Within r2SCAN, a Ga atom (bonded to 4 O; 2.42 Å from the defect) at an O vacancy holding two H (charge +2; as one H on metal and a hydroxyl; the missing O was bonded to 1 In and 2 Ga; nearest metals Ga at 1.8 Å, Ga at 1.9 Å, In at 2.4 Å, Ga at 3.4 Å and In at 3.8 Å) in amorphous In-Ga oxide (In:Ga = 1:1) (remark: not checked against measurements; a learned potential made the glass; without the cell's charged background, about 0.2 eV higher per unit of positive charge; with the core hole its sign may differ) is found to have an initial-state Ga 1s core-level binding energy shift relative to the Ga average in the defect-free film of 0.49 eV and a defect-induced initial-state shift in the Ga 1s binding energy of the same atom of 0.43 eV.